Simulation summary

Q: What does r2SCAN meta-GGA give for tetragonal Lu₂Te₆Tl [I4/mmm, #139]?
A: The width of the hyperbolic range of photon energy is 1.78 eV, the chroma C* is 22, the lightness L* is 68, the redness a* is 20, the yellowness b* is 9 and the least plasma energy over polarisations is 0.25 eV.

Task: estimate the r2SCAN+rVV10 result for orthorhombic OSZr [Pnma, #62].
Answer: formation energy -2.77 eV per atom